Formula & Symmetry & System & Functional & Calculated bandgap [eV] \\
\hline
Hg$_2$SiTe$_4$(101) slab & No. 121 & film 11.1 angstroms in thickness & r²SCAN+rVV10+SOC & 1.34 \\